DFT results

Q: What does PBE give for ScInN2 (space group #164) (uniaxial ε_[0001] = +2.4%, ε_⊥ = 0) (remark: doubtful)?
A: The static dielectric constant is 56.